First-principles data

Task: estimate the r²SCAN+rVV10 result for monoclinic NOCl (space group P2$_1$/c).
Answer: m* of holes at 17° from the normal to (001) 1.8 m₀, hole mass along the b-axis 5.2 m₀ and hole effective mass m$_h$* at 17° from [100] 6.3 m₀

Q: What does r2SCAN give for tetragonal Rb$_3$NiH$_5$ (space group P4/mbm)?
A: The hole effective mass in the ab plane is 25 m₀ and the hole effective mass along the c axis is 15 m₀.

Q: What does r²SCAN+rVV10 give for monoclinic Cs$_5$H$_3$Br$_2$ (space group C2/m)?
A: The m* of holes at 9° from the normal to (100) is 4.1 m₀ and the hole mass along the b-axis is 4.4 m₀.

Q: What does r²SCAN+rVV10 give for monoclinic K$_2$LaUTe$_4$ (space group P2/m)?
A: The hole mass along the b-axis is 1.9 m₀ and the hole effective mass m$_h$* at 4° from [100] is 8.0 m₀.

Task: estimate the r2SCAN result for X1-Nd$_2$SiO$_5$.
Answer: hole mass along the b-axis 3.0 m₀, m* of holes at 12° from the normal to (001) 4.0 m₀ and hole effective mass m$_h$* at 12° from [100] 12 m₀

Q: What does r2SCAN give for orthorhombic Cs$_2$MgSn (space group Cmcm)?
A: The effective mass of holes in the a direction is 1.5 m₀, the hole effective mass along the c axis is 2.8 m₀ and the hole mass along the b-axis is 3.3 m₀.

Q: What does r²SCAN+rVV10 give for orthorhombic ordered GeTe$_{0.5}$Se$_{0.5}$ (space group Pmc2$_1$)?
A: The effective mass of holes in the a direction is 0.11 m₀, the hole mass along the b-axis is 0.25 m₀ and the hole effective mass along the c axis is 0.77 m₀.

Q: What does r²SCAN+rVV10 give for monoclinic Fr$_2$Zn$_2$Se$_3$ (space group C2/m)?
A: The hole mass along the b-axis is 0.50 m₀, the m* of holes at 15° from the normal to (001) is 5.1 m₀ and the hole effective mass m$_h$* at 15° from [100] is 36 m₀.

Task: estimate the r2SCAN result for triclinic Li$_7$SbO$_6$ (space group P1).
Answer: effective mass of holes at 22° to the b-axis 5.3 m₀, effective mass of holes in a direction inclined at 14° to [1$\bar{1}$1] 10 m₀ and effective mass of holes in a direction inclined at 21° to [1$\bar{1}$$\bar{1}$] 13 m₀

Q: What does r²SCAN+U give for triclinic BaCrP$_2$O$_7$ (space group P$\bar{1}$)?
A: The hole mass along the b-axis is 8.8 m₀.

Q: What does r²SCAN+rVV10 give for C13H9ClN2O2S (space group P-1)?
A: The effective mass of holes at 4° to the ac-plane normal is 2.1 m₀ and the effective mass of holes in a direction inclined at 3° to [101] is 4.7 m₀.

Task: estimate the r²SCAN+rVV10 result for 4H-CdBr$_2$.
Answer: hole effective mass in the ab plane 3.1 m₀ and hole effective mass along the c axis 2.6 m₀

Task: estimate the r²SCAN+rVV10 result for K3H2At3 (space group P-1).
Answer: effective mass of holes in a direction inclined at 21° to [110] 1.5 m₀, effective mass of holes in a direction inclined at 3° to [1$\bar{1}$0] 2.5 m₀ and hole effective mass at 10° from the c axis 3.1 m₀

Q: What does r²SCAN+rVV10 give for monoclinic RbAuPSeS$_2$ (space group C2/m)?
A: The hole effective mass m$_h$* at 17° from [100] is 0.70 m₀, the hole mass along the b-axis is 1.1 m₀ and the m* of holes at 17° from the normal to (001) is 3.2 m₀.

Task: estimate the r²SCAN+rVV10 result for tetragonal Rb$_2$GeI$_2$Cl$_2$ (space group I4/mmm).
Answer: hole effective mass in the ab plane 0.18 m₀

Task: estimate the r²SCAN+rVV10 result for Rb3NbTe2Se2 (space group Fmm2).
Answer: hole mass along the b-axis 0.65 m₀, hole effective mass along the c axis 1.1 m₀ and effective mass of holes in the a direction 3.2 m₀

Task: estimate the r2SCAN result for CsAsP2O8 (space group P-3).
Answer: hole effective mass in the ab plane 5.2 m₀ and hole effective mass along the c axis 2.6 m₀

Task: estimate the r2SCAN result for orthorhombic NaIn(TeO$_3$)$_2$ (space group Pbca).
Answer: effective mass of holes in the a direction 2.0 m₀, hole effective mass along the c axis 3.3 m₀ and hole mass along the b-axis 48 m₀

Q: What does r²SCAN+rVV10 give for monoclinic C$_4$H$_8$F$_4$O$_2$Te (space group C2/c)?
A: The effective mass of holes in a direction inclined at 24° to [101] is 1.6 m₀, the effective mass of holes in a direction inclined at 14° to [10$\bar{1}$] is 1.9 m₀ and the hole mass along the b-axis is 4.2 m₀.

Q: What does r²SCAN+rVV10 give for rhombohedral C$_8$H$_{18}$F$_6$O$_6$P$_2$S$_2$ (space group R$\bar{3}$m)?
A: The hole effective mass in the ab plane is 22 m₀.

Task: estimate the r2SCAN result for tetragonal RbNbO(AsO$_4$)Cl (space group P4/nmm).
Answer: hole effective mass in the ab plane 22 m₀ and hole effective mass along the c axis 0.72 m₀

Task: estimate the r²SCAN+rVV10 result for CuGaIBr3 (space group P1).
Answer: effective mass of holes in a direction inclined at 16° to [1$\bar{1}$0] 2.0 m₀, hole effective mass at 23° from the c axis 4.9 m₀ and effective mass of holes in a direction inclined at 18° to [110] 14 m₀

Q: What does r²SCAN+rVV10 give for orthorhombic Na$_4$TlBr$_5$ (space group Immm)?
A: The hole mass along the b-axis is 0.23 m₀ and the effective mass of holes in the a direction is 8.5 m₀.

Q: What does r2SCAN give for SrTaO2N (space group Pc)?
A: The effective mass of holes in a direction inclined at 25° to [101] is 0.77 m₀, the hole mass along the b-axis is 2.3 m₀ and the effective mass of holes in a direction inclined at 10° to [10$\bar{1}$] is 5.6 m₀.